Calculations on Cu1 Na5 Sb2 [R-3m] with GW (G0W0@PBE) yield a calculated E_g of 0.8 eV.

Calculations on Zn4S2SeTe [R3m] with HSE06 hybrid DFT yield a calculated E_g of 1.2 eV.

Calculations on Ag1 Al3 Ti2 [Cmmm] (+1.5% biaxial strain in the (010) plane, other dimensions held) with HSE06 hybrid DFT yield a calculated E_g of 0.0 eV.

Calculations on Al5 As1 P4 [I-4] (at 1 GPa) with HSE06 hybrid DFT yield a calculated E_g of 2.2 eV.

With HSE12s, we obtain for EuLiSF [P4/nmm] a calculated E_g of 3.5 eV.

With TASK, we obtain for S1 Se3 Zr2 [P-1] a calculated E_g of 1.2 eV.

Calculations on Al1 As2 Y1 [P3m1] with HSE06@PBE yield a calculated E_g of 1.5 eV.

With HSE06 hybrid DFT, we obtain for Zr2CoSi2 [C2/m] (-3% uniaxial strain along [100]) a calculated E_g of 0.0 eV.

With DD-r²SCANH, we obtain for Cl2 I4 Rb2 Sn1 [C2/m] a calculated E_g of 2.6 eV.

Calculations on C1 N4 Nb2 Ta3 [P3m1] with PBEsol+DMFT yield a calculated E_g of 0.0 eV.

Calculations on Ag2 Au1 Sr1 [R3m] with HSE06 hybrid DFT yield a calculated E_g of 0.0 eV.

With AM05, we obtain for Al1 Pt2 W1 [P4/mmm] a calculated E_g of 0.0 eV.

With HSE06 hybrid DFT, we obtain for Cl4 Cs1 In1 Rb2 [P2/m] a calculated E_g of 4.4 eV.

Calculations on Cd1 Hg3 Mg2 Sc6 [Cmmm] with HSE06 hybrid DFT yield a calculated E_g of 0.0 eV.

With TASK, we obtain for Ga3AlP3N [Amm2] a calculated E_g of 0.4 eV.

With DD-r²SCANH, we obtain for S3 Se1 Sn1 Zr1 [P3m1] a calculated E_g of 1.7 eV.